Simulation summary

Crystal  Space group  System  Functional  Remark  Result
famatinite-type Cu3AsSe4  -  Sb_Cu (site 2 of 2), 1 of 12 replaced  r2SCAN+D3(BJ)-ATM+SOC  doubtful: it includes the strain energy of another functional's geometry  substitutional energy 1.24 eV
YNiP2  I-4m2  -  r2SCAN meta-GGA  -  unit-cell edge length a 3.811 Å; unit-cell edge length c 9.127 Å; density ρ 5.249 g/cc; mean nearest-neighbor separation 2.396 Å; minimum interatomic distance 2.219 Å
Sc6Ru4CuAu  I4/mmm  -  DFT (PBEsol)  -  density of states within about 0.4 eV of the Fermi energy 0.492 states/eV per atom; enthalpy of mixing ΔH_mix from the P4/mmm end members Sc3Ru2Au and Sc3Ru2Cu -2.915 meV atom⁻¹
Zr4CSb2As  P-3m1  -  PET-OMAD-S (machine-learned potential)  -  Hill-averaged shear modulus G_H 64.77 GPa; Hill Young's modulus E_H 165.9 GPa; elastic constant C11 175.3 GPa; elastic constant C12 81.37 GPa; elastic constant C13 105.5 GPa; elastic constant C33 212.2 GPa